Computed values

compound & symmetry & system & method & remark & result \\
\hline
α-quartz germanium dioxide & - & potassium in an interstitial position (K$_{\mathrm{i}}$), under the most favourable growth conditions for the dopant, Δμ_K = -2.28 eV relative to the elemental phase & r²SCAN with HSE06 band edges & a lower state may be missing; not checked against measurements & ΔE$_f$(q = +1) with the Fermi energy at the VBM -2.22 eV; E$_{form}$ (E$_F$ at midgap) 0.52 eV \\
ordered AlSb$_{0.75}$As$_{0.25}$ & P$\bar{4}$3m & oxygen in an interstitial position (O$_{\mathrm{i}}$), ordered alloy, under the most favorable growth conditions for the defect, Δμ_O = -5.29 eV relative to the elemental phase & r²SCAN+rVV10 with HSE06 band edges & not converged with the cell's size; a lower state may be missing; not checked against measurements & ΔE$_f$(q = -1) with the Fermi energy at the VBM 3.83 eV \\
silicon carbodiimide nitride & Aea2 & silicon-site platinum (PtSi), μ_Pt = 0 eV and μ_Si = -2.98 eV, referenced to the elements & r²SCAN with HSE06 band edges & the host itself is unstable; the chemical potentials are unsure; an unsure finite-size correction; not checked against measurements & ΔE$_f$(q = -3) with the Fermi energy at the VBM 15.42 eV; ΔE$_f$(q = -4) with the Fermi energy at the VBM 20.81 eV \\